Within optB86b-vdW, AlSiTe (space group R-3m, #166) is found to have a formation enthalpy of -0.2 eV per atom.

Ho4BS3 (space group Cmmm) was studied in DFT-r2SCAN, where its formation enthalpy equals -1.9 eV per atom.

Within DFT-r2SCAN, HfTi5C5 (space group C2/m) is found to have a formation enthalpy of -0.9 eV per atom.

Ce2Ru2Pb (space group Cmmm, #65) was studied in DFT-r2SCAN, where its formation enthalpy equals -0.5 eV per atom.